[DFT-PBEsol] Cs3K3TeS2Se3 (space group No. 146): CBM effective mass = 0.40 m₀